| Formula | Space group | Case | Theory | Remark | Result |
|---|---|---|---|---|---|
| zirconium indium aluminum carbide Zr₂InAlC | No. 123 | - | PBEsol | - | formation energy from the elements -0.40 eV/atom |
| scandium palladium silicide ScPdSi | No. 187 | - | r2SCAN | - | a-axis length 4.244 angstrom; c-axis length 6.373 angstrom; theoretical density 5.996 g/cm^3; average nearest-neighbour interatomic distance 2.594 angstrom |
| La₄O₄TeS | No. 65 | - | PBEsol | - | Debye temperature ΘD from the average sound velocity 264.7 K |
| Hf-Au-In-Ga compound Hf₄Au₄In₃Ga | No. 215 | - | MACE-MPA-0 (machine-learned potential) | - | bulk modulus 103 GPa |
| titanium copper boride TiCuB | No. 164 | - | mBEEF | - | formation energy from the elements -0.44 eV/atom |
| molybdenum titanium vanadium carbide Mo₃TiV₂C₆ | No. 156 | - | vdW-DF-C09 | - | calculated bandgap energy 0.00 eV |
| Ni-Pt-Al compound NiPtAl₂ | No. 123 | +0.8% uniaxial strain along [001] | SevenNet-l3i5 (machine-learned potential) | doubtful: it relaxed to a cell whose proportions differ from the given one's by over 8% | E(ε) − E(0) 0.249 meV per atom; applied uniaxial stress (σ > 0 for tension) 0.759 GPa |
| CdTlP₃O₆ | No. 146 | - | HSE06 | - | calculated bandgap energy 4.42 eV |
| rubidium oxide RbO | No. 64 | - | PBEsol | - | volume 21.5 Å3/atom |
| iridium lead germanide Ir₆Pb₅Ge | No. 155 | - | SevenNet-0 (machine-learned potential) | - | volume 20.9 Å3/atom |
| beta-SrCN₂ | - | +5.4% shear strain between [11-20] and [0001] | r2SCAN | - | calculated minimum direct energy gap 4.545 eV |
| BeMg₃S₂Te₂ | No. 160 | - | r2SCAN | - | volume 25.3 Å3/atom |
| HfSn2 | I4/mmm | - | HISS | - | D(E) averaged from about 0.2 eV below to about 0.2 eV above EF 0.723 states/eV per atom; mean Fermi speed 6.347 10⁵ m/s |
| Cd₂Mg₂SeS₃ | No. 5 | - | PBEsol | - | formation energy from the elements -0.99 eV/atom |
| Zr-Ta-Fe compound ZrTaFe₂ | No. 123 | - | r2SCAN | - | calculated bandgap energy 0.00 eV |
| In-Au-Bi compound In₃AuBi₄ | No. 121 | - | PET-OMAD-S (machine-learned potential) | - | C44 5.29 GPa; Voigt-Reuss-Hill Poisson ratio ν_VRH 0.455 |